Computed values

With r²SCAN+D3(BJ), we obtain for C7H7ClO4 [P-1] (+3% biaxial strain in the (010) plane) a calculated bandgap energy of 3.02 eV.

Calculations on WMnFeGa [P-43m] with r²SCAN yield a calculated bandgap energy of 0.00 eV.

Calculations on MnCuSi [Cm] with HSE yield a calculated bandgap energy of 0.00 eV.

Calculations on Pb3SeTe2 [Cmmm] (at 8 GPa) with TASK yield a calculated bandgap energy of 0.00 eV.

Calculations on Fe2Si8As3P5 [P1] (P1 order with 58% unlike pairs) with HSEsol yield a calculated bandgap energy of 1.78 eV.

With TASK, we obtain for SrB2S4 [R-3] a calculated bandgap energy of 3.97 eV.

Calculations on BaLa2Ir [R-3m] (+0.5% biaxial strain in the (0001) plane) with GGA-PBEsol yield a calculated bandgap energy of 0.00 eV.

With r²SCAN+rVV10, we obtain for TaW2S2Se4 [P3m1] a calculated bandgap energy of 0.00 eV.

Measurements on unstrained ZrSe2 (phase not stated) find a band gap of 1.2 eV (single crystal, 298 K, indirect, E perpendicular to c, optical transmission). Calculations on ZrSe2 [P4/nmm] (on the lattice of PuSe2) with HSE yield a calculated bandgap energy of 0.00 eV.

Calculations on FeIr4 [C2/m] (-2% biaxial strain in the (001) plane) with HSE yield a calculated bandgap energy of 0.00 eV.

As measured, unstrained SiO2 (amorphous) has a band gap of 8.9 eV (approximate). With r²SCAN, we obtain for silica [P6_222] (+1.6% uniaxial strain along [0001], other dimensions held) a calculated bandgap energy of 6.20 eV.

With PBEsol+DMFT, we obtain for Mo2O3 [R-3c] a calculated bandgap energy of 0.00 eV.

With rev-vdW-DF2, we obtain for B2PN [Amm2] a calculated bandgap energy of 0.27 eV.

Calculations on CaAg2AlSe4 [I222] (on the lattice of BaAg2AlSe4) with r²SCAN yield a calculated bandgap energy of 0.00 eV.

Calculations on Cu2HgSiS4 [I-42m] with DD-r²SCANH yield a calculated bandgap energy of 1.36 eV.

With r²SCAN+rVV10+SOC, we obtain for C6H6INO [P2_1] (at 1.5 GPa) (remark: doubtful: the cell may not be fully relaxed) a calculated bandgap energy of 3.30 eV.

With r²SCAN, we obtain for C4H7I2NTe2 [Cc] a calculated bandgap energy of 1.96 eV.

With HSE, we obtain for LaVNO [P4/mmm] a calculated bandgap energy of 1.42 eV.

Calculations on C6HI2N3O6 [C2] with r²SCAN+D3(BJ) yield a calculated bandgap energy of 2.15 eV.

Calculations on Pt5SSe4Te5 [P3m1] (+1% biaxial strain in the (0001) plane) with HSE12 yield a calculated bandgap energy of 0.00 eV.

Calculations on C4H4N2O3 [P-1] (at 6 GPa) with DD-r²SCANH yield a calculated bandgap energy of 4.57 eV.

Calculations on Na2SiSe3 [Cmc2_1] (+1% biaxial strain in the (001) plane, other dimensions held) with M08-HX yield a calculated bandgap energy of 5.00 eV.

Calculations on CdSbP [R3m] with HSE yield a calculated bandgap energy of 0.00 eV.

Calculations on HfMo6P4 [P-6m2] with HSEsol yield a calculated bandgap energy of 0.00 eV.